Calculated properties

Crystal	Space group	System	Method	Result
MnNiIrPt	Pmmm, #47	on the lattice of VNiIrPt	HISS	magnetic moment per atom 1.60 μB/atom
Si₅GeSn₄	R3m, #160	at 1 GPa	MACE-MPA-0 (machine-learned potential)	volume 26.0 Å3/atom
MoGaB4	P6/mmm	-	r²SCAN	ρ_calc 6.105 g/cm3; average distance from each atom to its closest neighbor 1.994 Å; cell length a 3.000 Å; c-axis length 7.290 Å; avg. NN distance at the Ga site (12 neighbors) 2.620 Å
V₅FeRu₂	Cmmm, #65	-	r²SCAN	computed energy gap 0.00 eV